Calculated properties

We ran DFT-LDA on the (110) surface plane of LiInO (P4/mmm) (10.4-Å-thick slab) and found that its workfunction is 4.25 eV.

When the neutral nitrogen vacancy (next to 6 Ho) in ScHo$_3$N$_4$ (Pm$\bar{3}$m) (32-atom supercell, referenced to the pure elements) is calculated with PET-OMat-S (machine-learned potential) (remark: not the ground state), the defect formation energy is 3.52 eV.

We ran DFT-LDA on the (100) surface plane of ordered TaAs$_{0.5}$P$_{0.5}$ (Imm2) (6.7-Å-thick slab) and found that its workfunction is 5.00 eV.

We ran DFT (PBE) on the (010) surface of BaZrFe4P4 (C2/m) (5.7 Å film) (remark: doubtful) and found that its mean NN distance is 2.273 Å, its geometric slab thickness excluding atomic radii is 5.600 Å and its minimum nearest-neighbour distance is 2.085 Å.

We ran DFT (PBE) on a substitutional antimony impurity at the tin site (next to 3 Si and 1 Sn) in ordered Sn$_{0.25}$Ge$_{0.375}$Si$_{0.375}$ (P1) (1/8 substitution) (remark: doubtful) and found that its ΔE$_{sub}$ is 0.40 eV.

When a substitutional selenium impurity at the carbon site (next to 2 Ta and 4 W) in W$_3$TaC$_4$ (Pmm2) (1/16 substitution) is calculated with DFT (PBE) (remark: doubtful: it includes the strain energy of another functional's geometry), the ΔE$_{sub}$ is 2.53 eV.

When S substituting for Se in BiSbSeTe2 (R3m) (1 in 7) is calculated with hybrid DFT (HSE06), the theoretical largest spacing between adjacent energy levels near the Fermi level is 0.432 eV and the theoretical HOMO-LUMO energy gap ΔE$_{HL}$ is 0.432 eV.

When an atomically thin sheet of SnO (Pmn2$_1$) (3-layer) is calculated with rev-vdW-DF2, the electron band mass is 0.36 m₀.